With PBEsol, we obtain for Nb2Pb (space group I4/mmm) an elastic constant C13 of 103.4 GPa, an elastic constant C33 of 240.9 GPa, an elastic constant C44 of 85.08 GPa, a Poisson's ratio (Hill average) of 0.281, a longitudinal speed of sound in a polycrystal of 4.788 km/s and a transverse speed of sound in a polycrystal of 2.641 km/s.
With r²SCAN+rVV10, we obtain for Fe3SiTe2 (space group P63/mmc) an elastic constant C13 of 12.49 GPa, an elastic constant C33 of 50.66 GPa, an elastic constant C44 of 12.55 GPa, a largest spin moment on one atom of 2.762 μB and a Poisson's ratio (Hill average) of 0.310.
Calculations on hexagonal TaB2 (using the MoB2 cell parameters) with PBEsol yield an elastic constant C13 of 270.1 GPa, an elastic constant C33 of 531.8 GPa, an elastic constant C44 of 264.2 GPa, a Poisson's ratio (Hill average) of 0.243, a longitudinal speed of sound in a polycrystal of 7.339 km/s and a transverse speed of sound in a polycrystal of 4.277 km/s.
With HSE06, we obtain for HfPt2Ni (space group I4/mmm) an elastic constant C13 of 180.7 GPa, an elastic constant C33 of 344.9 GPa, an elastic constant C44 of 115.6 GPa, a Poisson's ratio (Hill average) of 0.309, a longitudinal speed of sound in a polycrystal of 4.576 km/s and a transverse speed of sound in a polycrystal of 2.405 km/s.
With SG4, we obtain for CsSrBi (space group P4/nmm) (3 GPa) an elastic constant C13 of 20.52 GPa, an elastic constant C33 of 40.52 GPa, an elastic constant C44 of 1.26 GPa and a Poisson's ratio (Hill average) of 0.406.
With r2SCAN, we obtain for Al3Ga2N5 (space group I-4m2) an elastic constant C13 of 160.3 GPa, an elastic constant C33 of 294.2 GPa, an elastic constant C44 of 177.5 GPa, a Poisson's ratio (Hill average) of 0.252, a Vickers hardness (empirical estimate) of 18.54 GPa and a longitudinal speed of sound in a polycrystal of 9.108 km/s.
With rev-vdW-DF2, we obtain for H4GeNBr3 (space group R3) (remark: doubtful: it relaxed to a cell whose proportions differ from the given one's by over 8%) an elastic constant C13 of 7.65 GPa, an elastic constant C33 of 8.36 GPa, an elastic constant C44 of 8.92 GPa, a median energy of the optical transitions of 4.383 eV and a Poisson's ratio (Hill average) of 0.252.
Calculations on CdPtPd2 (space group P4/mmm) with HSE06 yield an elastic constant C13 of 158.0 GPa, an elastic constant C33 of 185.9 GPa, an elastic constant C44 of 84.91 GPa, a Poisson's ratio (Hill average) of 0.385, a longitudinal speed of sound in a polycrystal of 4.002 km/s and a transverse speed of sound in a polycrystal of 1.729 km/s.